formula  case  theory  remark  result
bare In0.5Ga0.5As(110)  Si atom (in Cl5Si2; bonded to 3 Cl and Si) of reacted Si2Cl6 (split into Cl5Si2 (on As) and Cl (on Ga)), coverage 0.69 per nm²  HSE06 ΔSCF on r²SCAN+rVV10 geometries  its lab check passed, but had no case like this; the alloy is an ordered stand-in; other products may be lower  core-level Si 2p3/2 binding energy (from the vacuum level of the adsorbate-free surface, calibrated to one measured line) 107.94 eV
Si-terminated bare CoSi2(111) surface (outermost trilayer Si-Co-Si)  surface Si atom (bonded to Co, and to O and 2 Cl of the adsorbate; 1.2 Å above the adsorbate-free surface's top heavy atom) beside reacted WOCl4 (split into Cl2OW (on Co and Si), Cl (on Si) and Cl (on Co and Si)), adsorbate coverage of 0.91 per nm²  r²SCAN ΔSCF on r²SCAN+rVV10 geometries  its lab check passed, but had no case like this; other products may be lower  core-level Si 2p3/2 binding energy (from the Fermi level, calibrated to one measured line) 101.00 eV; core-level Si 2p3/2 binding-energy shift (relative to the substrate's own line) 1.61 eV; initial-state part of the Si 2p3/2 shift (relative to the substrate's own line) 1.13 eV; final-state (screening) part of the Si 2p3/2 shift (relative to the substrate's own line) 0.48 eV